CoCu in R-3m, no. 166 by PBEsol → magnetization M 0.77 μB/atom
CsRbCo2F8 in P4/nmm by r²SCAN → magnetization M 0.00 μB/atom